First-principles data

[optB86b-vdW] Ir4Sn3Pb5 (P-43m): elastic Debye temperature = 171.0 K
[HSE06] La2YFe3Si6 (C2/m, no. 12), +3.38% shear strain between [100] and [010] (remark: without LO-TO splitting): top optical phonon = 416 cm-1
[HSE06] Ga5N3As2 (R3m, no. 160), +1% biaxial strain in the (10-10) plane: theoretical band gap = 0.0 eV
[MACE-MPA-0 (machine-learned potential)] YPbGe (Pm, no. 6): highest zone-centre vibration of the computed cell = 163.0 cm⁻¹, energy of mixing from YGe2 and YPb2 in the Cmcm structure = 86.76 meV/atom